First-principles data

r²SCAN gives P at infinite dilution in Ti3W in Fm-3m (remark: it replaces W; with a chemical potential of -0.11 eV for the replaced atom) a solution energy referenced to the solute's elemental chemical potential of -2.61 eV.
r2SCAN with HSE06 band edges gives F substituting for O (F(O)) in LiGeBO4 in I-4 (remark: further charges may be stable) a ZPL position for hole capture by a center of charge -1 of 4.72 eV, a Franck-Condon shift dFC for capture of a hole by a center of charge -1 of 1.50 eV, an average phonon energy ⟨ħω⟩ for hole trapping at a defect of charge -1 of 75 meV, a lower bound on the electron–phonon coupling strength (Huang–Rhys S) for hole capture at defect charge -1 of 19.8, a classical barrier for nonradiative hole capture in charge state -1 of 1.74 eV and a peak photon energy emitted if hole capture by the -1 charge state is radiative of 3.22 eV.
r²SCAN gives the (1 1 0) surface plane of TbB6 in Pm-3m (terminated by a half layer of TbB2, with 2 B beneath) a displacement of surface boron atoms away from the middle of the slab of -0.04 Å and a displacement of surface terbium atoms away from the middle of the slab of -0.41 Å.
HSE06 predicts that interstitial P in zinc-blende GaP in F-43m (remark: further charges may be stable) has a full width at half maximum of the emission band at room temperature for hole capture at charge -1 of 0.30 eV.
RPA+ on r2SCAN's orbitals predicts that B(i) diffusion in 3C-SiC (singly positive) (remark: The lowest form's or the saddle's largest moves, in the smaller cell and then in HSE06, add up to over 0.8 Å, so HSE06's value is less sure; this method missed its lab check) has a migration energy Em for 3D transport of 1.01 eV.
r²SCAN gives the (1 0 2) surface plane of Sc2NiIrAl4 in Amm2 (terminated by a half layer of Sc, with Sc and Al beneath) a work function φ of 3.26 eV.
r2SCAN with HSE06 band edges gives Sn substituting for Bi (Sn(Bi)) in orthorhombic Bi2SiO5 in Cmc2_1 (remark: further charges may be stable) a full width at half maximum of the emission band at room temperature for hole capture at charge -1 of 0.64 eV.
HSE06 gives N substituting for S (N(S)) in TiS2 in R-3m an acceptor ionization energy (0/-) of 0.00 eV and a transition level ε(0/-) measured down from the CBM of 0.66 eV.